Computed values

pristine rhodium (111) substrate, surface Rh atom (bonded to H and 9 Rh; level with the adsorbate-free surface's top heavy atom; one of 2 alike) beside reacted SiHCl3 (split into Cl2Si (on Rh), H (on Rh) and Cl (on Rh)), coverage 1.01 per nm² by RPBE ΔSCF on r2SCAN+rVV10 geometries (remark: its lab check passed, but had no case like this; other products may be lower) → Rh 3d5/2 core-level binding energy (CLBE, Fermi-level reference, aligned to one measured peak) 306.73 eV, ΔBE(Rh 3d5/2) vs. the substrate peak -0.49 eV